compound, functional, remark, adsorption energy E_ads (negative = bound) [eV], "ΔEf (vs. Mo(s), HI(g), H2(g)) [eV]"
MoI4 on Si-terminated Mo3Si(110), optB88-vdW//rev-vdW-DF2, the same calculation in rev-vdW-DF2 missed its lab check, -3.94, -5.21